First-principles data

TiCuSb(001) surface in #139, 13.4 Å film
functional: DFT-PBEsol
work function: 3.7 eV

Pb₃SnS₂Se₂ in #25, neutral V_S defect (site 1 of 2), 32-atom cell, from the pure elements
functional: optB88-vdW
remark: doubtful: it includes the strain energy of another functional's geometry
formation energy: 2.4 eV

CaTi₃Bi₄ in #69, W_Ca defect, 1 in 4
functional: HSE12
density of states within about 0.4 eV of the Fermi level: 0.305 states/eV per atom

NaCl-type BaPo(110) surface, 5.0 Å film
functional: r2SCAN+D4+SOC
ionization potential: 4.0 eV